Compound; Symmetry; Theory; Result
tetragonal Ca2MgIn2; #127; r2SCAN; "ε_2^inter(3 eV) 7.2; ε_2^inter(5 eV) 4.9"
tetragonal V2Ru3Ga; #123; r2SCAN; "ε_2^inter(3 eV) 30; ε_2^inter(5 eV) 11"
Sc4NbRu5; P4/mmm; r2SCAN; "ε_2^inter(3 eV) 18; ε_2^inter(5 eV) 14"
La2MgAu3Zn4; P-4m2; r2SCAN; "ε_2^inter(0.5 eV) 88; ε_2^inter(0.75 eV) 47; ε_2^inter(1 eV) 28; ε_2^inter(1.25 eV) 19; ε_2^inter(1.5 eV) 15; ε_2^inter(2 eV) 12"
Ni4Pd5Ag; P4/mmm; r2SCAN; "ε_2^inter(0.5 eV) 78; ε_2^inter(0.75 eV) 42; ε_2^inter(1 eV) 33; ε_2^inter(1.25 eV) 32; ε_2^inter(1.5 eV) 25; ε_2^inter(2 eV) 17"
monoclinic Hf5TiN5; #12; r2SCAN; "ε_2^inter(3 eV) 9.1; ε_2^inter(5 eV) 4.9"
tetragonal Ca2Pt4Sn3Bi; #115; r2SCAN; "ε_2^inter(3 eV) 7.1; ε_2^inter(5 eV) 8.2"
MgAuSb; F-43m; r2SCAN; "ε_2^inter(0.5 eV) 16; ε_2^inter(0.75 eV) 15; ε_2^inter(1 eV) 13; ε_2^inter(1.25 eV) 12; ε_2^inter(1.5 eV) 13; ε_2^inter(2 eV) 12"
tetragonal CaPtGaAl2; #107; r2SCAN; "ε_2^inter(3 eV) 11; ε_2^inter(5 eV) 6.1"
Sr5Mg4Zn; P4/mmm; r2SCAN; "ε_2^inter(0.5 eV) 62; ε_2^inter(0.75 eV) 23; ε_2^inter(1 eV) 12; ε_2^inter(1.25 eV) 9.8; ε_2^inter(1.5 eV) 9.5; ε_2^inter(2 eV) 11"
monoclinic PdTi6S12; #12; r2SCAN; "ε_2^inter(3 eV) 6.2; ε_2^inter(5 eV) 8.9"
orthorhombic TiCoAs; #62; r2SCAN; "ε_2^inter(0.5 eV) 38; ε_2^inter(0.75 eV) 38; ε_2^inter(1 eV) 43; ε_2^inter(1.25 eV) 39; ε_2^inter(1.5 eV) 29; ε_2^inter(2 eV) 22"
cubic Sr2GaTiO6; #225; r2SCAN; "ε_2^inter(3 eV) 0.07; ε_2^inter(5 eV) 3.0"
orthorhombic ScPt2Si; #63; r2SCAN; "ε_2^inter(0.5 eV) 14; ε_2^inter(0.75 eV) 12; ε_2^inter(1 eV) 10; ε_2^inter(1.25 eV) 13; ε_2^inter(1.5 eV) 15; ε_2^inter(2 eV) 20"
triclinic C24H24Cl6Sb; #2; r2SCAN+rVV10; "ε_2^inter(3 eV) 0.52; ε_2^inter(5 eV) 0.93"
tetragonal LuPd5As; #123; r2SCAN; "ε_2^inter(3 eV) 12; ε_2^inter(5 eV) 8.6"
tetragonal Ni5PtSn2; #139; r2SCAN; "ε_2^inter(0.5 eV) 35; ε_2^inter(0.75 eV) 68; ε_2^inter(1 eV) 74; ε_2^inter(1.25 eV) 64; ε_2^inter(1.5 eV) 46; ε_2^inter(2 eV) 23"
trigonal LiLuCu2As2; #164; r2SCAN; "ε_2^inter(3 eV) 15; ε_2^inter(5 eV) 9.7"
monoclinic Pd2Cu2Zn3; #12; r2SCAN; "ε_2^inter(3 eV) 5.7; ε_2^inter(5 eV) 6.5"
orthorhombic HfPtGa2; #63; r2SCAN; "ε_2^inter(3 eV) 17; ε_2^inter(5 eV) 12"
monoclinic V2Ni6Pd; #12; r2SCAN; "ε_2^inter(3 eV) 18; ε_2^inter(5 eV) 5.8"
tetragonal Y2RuPt3Ga4; #115; r2SCAN; "ε_2^inter(3 eV) 8.4; ε_2^inter(5 eV) 6.5"
tetragonal TiTa2B2; #127; r2SCAN; "ε_2^inter(0.5 eV) 63; ε_2^inter(0.75 eV) 38; ε_2^inter(1 eV) 23; ε_2^inter(1.25 eV) 18; ε_2^inter(1.5 eV) 16; ε_2^inter(2 eV) 22"
V3Mn2Rh; P4/mmm; r2SCAN; "ε_2^inter(0.5 eV) 90; ε_2^inter(0.75 eV) 47; ε_2^inter(1 eV) 30; ε_2^inter(1.25 eV) 28; ε_2^inter(1.5 eV) 28; ε_2^inter(2 eV) 22"
Cu3Au-type MnPt3; -; r2SCAN; "ε_2^inter(0.5 eV) 40; ε_2^inter(0.75 eV) 44; ε_2^inter(1 eV) 34; ε_2^inter(1.25 eV) 33; ε_2^inter(1.5 eV) 26; ε_2^inter(2 eV) 21"
tetragonal YbMnO4; #141; r2SCAN+U; "ε_2^inter(3 eV) 1.7; ε_2^inter(5 eV) 5.3"
NiRhCu6; Amm2; r2SCAN; "ε_2^inter(3 eV) 10; ε_2^inter(5 eV) 4.9"
Sr2AgAu4Zn3; P-4m2; r2SCAN; "ε_2^inter(3 eV) 4.0; ε_2^inter(5 eV) 4.2"
tetragonal TaNi2Cu; #139; r2SCAN; "ε_2^inter(3 eV) 22; ε_2^inter(5 eV) 11"
rhombohedral La2RuAl3; #166; r2SCAN; "ε_2^inter(3 eV) 18; ε_2^inter(5 eV) 8.1"
monoclinic Sr3Ag2Zn4; #12; r2SCAN; "ε_2^inter(3 eV) 3.3; ε_2^inter(5 eV) 3.2"
orthorhombic Ca2Au7; #63; r2SCAN; "ε_2^inter(3 eV) 7.2; ε_2^inter(5 eV) 4.7"